Computed values

[GGA-PBEsol] GeTe (R3m), polar rhombohedral structure, in tension along [10-1-1], other stresses relaxed (remark: not checked against measurements; the functionals may not fail in the same way): engineering strain corresponding to the ideal tensile strength = 12.5 %